Simulation summary

Q: What does r²SCAN give for WFePt4 in P4/mmm, no. 123?
A: The ΔH_f is -0.3 eV per atom.